PBEsol predicts that RbKAuP (#40) has an E_f of -0.46 eV per atom.

SevenNet-0 (machine-learned potential) predicts that Na2SnCl5F (Cm) has an E_f of -1.60 eV per atom.